InGaZnO4 (amorphous, quench rate = 270 K/ps), O atom (bonded to 2 Ga and 1 Zn; 2.87 Å from the defect) at an O vacancy holding one H (charge -1; as H on metal; the missing O was bonded to 2 In, 1 Ga and 1 Zn; nearest metals In at 1.9 Å, Ga at 1.9 Å, Zn at 2.0 Å, In at 2.7 Å and Ga at 3.6 Å)
functional: HSE06 on r²SCAN geometries
remark: such values missed their lab check; a learned potential made the glass; it may ionize in a larger cell; metals trap two of the electrons, and in HSE06 such forms are almost never as stable as charge +1
NQCC C_Q for ¹⁷O: 5.90 MHz